Zr$_6$IrPt (I4/mmm) / r2SCAN meta-GGA / occupation n_4d per Zr atom 3.1 / occupied Zr 4d band centre relative to E$_F$ -1.70 eV / occupation n_5d per Ir atom 8.0 / occupied Ir 5d band centre relative to E$_F$ -3.06 eV / occupation n_5d per Pt atom 8.9 / occupied Pt 5d band centre relative to E$_F$ -4.05 eV
Cr2SiB2 (Cmmm) / r2SCAN meta-GGA / occupation n_3d per Cr atom 5.4 / occupied Cr 3d band centre relative to E$_F$ -2.70 eV / occupation n_3p per Si atom 2.5 / occupied Si 3p band centre relative to E$_F$ -5.65 eV / occupation n_2p per B atom 2.6 / occupied B 2p band centre relative to E$_F$ -6.16 eV
Ba2Au4Ga3Si (P-4m2) / r2SCAN meta-GGA / occupation n_5p per Ba atom 6.0 / occupied Ba 5p band centre relative to E$_F$ -13.51 eV / occupation n_5d per Au atom 9.6 / occupied Au 5d band centre relative to E$_F$ -5.03 eV / occupation n_4s per Ga atom 1.5 / occupied Ga 4s band centre relative to E$_F$ -6.15 eV
ordered W$_{0.5}$Mo$_{0.5}$Te$_{0.5}$Se$_{0.5}$S (P3m1) / r2SCAN+rVV10 / occupation n_5d per W atom 4.9 / occupied W 5d band centre relative to E$_F$ -4.03 eV / occupation n_4d per Mo atom 5.3 / occupied Mo 4d band centre relative to E$_F$ -3.38 eV / occupation n_5s per Te atom 1.8 / occupied Te 5s band centre relative to E$_F$ -11.65 eV
Mn$_3$Ru$_3$ZnP$_4$ (P$\bar{6}$m2) / r2SCAN meta-GGA / occupation n_3d per Mn atom 5.7 / occupied Mn 3d band centre relative to E$_F$ -2.82 eV / occupation n_4d per Ru atom 7.4 / occupied Ru 4d band centre relative to E$_F$ -3.19 eV / occupation n_3d per Zn atom 10 / occupied Zn 3d band centre relative to E$_F$ -7.91 eV
Rb$_3$Ta$_3$O$_6$(BO$_3$)$_2$ (P$\bar{6}$2m) / r2SCAN meta-GGA / occupation n_4p per Rb atom 6.0 / barycentre of the filled part of the Rb 4p band referenced to the valence band edge E$_v$ -8.44 eV / occupation n_5d per Ta atom 2.4 / barycentre of the filled part of the Ta 5d band referenced to the valence band edge E$_v$ -3.65 eV / occupation n_2p per B atom 1.1 / barycentre of the filled part of the B 2p band referenced to the valence band edge E$_v$ -4.42 eV
BaIr2BP (I4mm) / r2SCAN meta-GGA / occupation n_3p per P atom 3.8 / occupied P 3p band centre relative to E$_F$ -4.98 eV
Li$_8$Hg$_2$In (R$\bar{3}$m) / r2SCAN meta-GGA / occupation n_5d per Hg atom 10 / occupied Hg 5d band centre relative to E$_F$ -7.52 eV / occupation n_5s per In atom 1.5 / occupied In 5s band centre relative to E$_F$ -5.25 eV / occupation n_5p per In atom 3.2 / occupied In 5p band centre relative to E$_F$ -1.21 eV
BiZrNbO$_6$ (P$\bar{3}$1c) / r2SCAN meta-GGA / occupation n_6s per Bi atom 1.8 / barycentre of the filled part of the Bi 6s band referenced to the valence band edge E$_v$ -8.69 eV / occupation n_6p per Bi atom 1.1 / barycentre of the filled part of the Bi 6p band referenced to the valence band edge E$_v$ -4.66 eV / occupation n_4d per Zr atom 1.7 / barycentre of the filled part of the Zr 4d band referenced to the valence band edge E$_v$ -4.12 eV
RbScGeBr$_6$ (P312) / r2SCAN+rVV10 / occupation n_4p per Rb atom 6.0 / barycentre of the filled part of the Rb 4p band referenced to the valence band edge E$_v$ -9.77 eV / occupation n_3d per Sc atom 1.5 / occupation n_4s per Ge atom 2.0 / barycentre of the filled part of the Ge 4s band referenced to the valence band edge E$_v$ -5.79 eV / occupation n_4p per Ge atom 1.6
HgOsCl6 (C2/c) / r2SCAN+rVV10 / occupation n_5d per Hg atom 10 / barycentre of the filled part of the Hg 5d band referenced to the valence band edge E$_v$ -6.29 eV / occupation n_5d per Os atom 6.0 / barycentre of the filled part of the Os 5d band referenced to the valence band edge E$_v$ -3.34 eV / occupation n_3p per Cl atom 5.4 / barycentre of the filled part of the Cl 3p band referenced to the valence band edge E$_v$ -3.09 eV
Ca$_3$Pd$_4$P$_4$ (Immm) / r2SCAN meta-GGA / occupation n_4d per Pd atom 9.3 / occupied Pd 4d band centre relative to E$_F$ -3.66 eV / occupation n_3p per P atom 4.1 / occupied P 3p band centre relative to E$_F$ -3.81 eV